Simulation summary

Task: estimate the HSE06 + SOC result for holes in SbN2F5 in Immm (remark: The holes are so heavy that they may hop rather than move in bands, which the calculation assumes).
Answer: peak relaxation-time-normalized power factor at 300 K 15 ×10¹⁰ W/(m K² s), peak relaxation-time-normalized power factor at 600 K 12 ×10¹⁰ W/(m K² s) and peak relaxation-time-normalized power factor at 900 K 9.8 ×10¹⁰ W/(m K² s)